Calculated properties

| Compound | Space group | System | Method | Computed gap between filled and empty levels [eV] |
|---|---|---|---|---|
| Ag2CdSnS4 | #6 | - | SCAN+rVV10 | 0.000 |
| RuOsTe4 | #10 | Os_i[0], 24-atom supercell | DFT-PBEsol | 0.000 |